Task: estimate the QSGW result for InI (space group Cmcm, orthorhombic) (geometry from r2SCAN plus rVV10 nonlocal correlation).
Answer: theoretical smallest valence-to-conduction band separation at the same k-point 2.36 eV

Q: What does DFT-LDA give for alpha-Bi₂O₂(SeO₃)?
A: The theoretical smallest valence-to-conduction band separation at the same k-point is 2.71 eV.

In experiments on RbCl (Fm-3m), the band gap is 8.3 eV.
Q: What does QSGW with the vertex give for rock-salt RbCl (space group Fm3̄m, cubic) (geometry from r2SCAN plus rVV10 nonlocal correlation)?
A: The theoretical smallest valence-to-conduction band separation at the same k-point is 8.65 eV.

Q: What does HSE06+D3 give for RbY(TeO₃)₂ (space group Pnma, orthorhombic)?
A: The theoretical smallest valence-to-conduction band separation at the same k-point is 4.13 eV.